Simulation summary

PET-OMat-S (machine-learned potential) gives the Ta-W compound Ta₅W₃ [Im3̄m, cubic] a lowest optical phonon at the zone centre (negative if imaginary) of 113.9 cm⁻¹.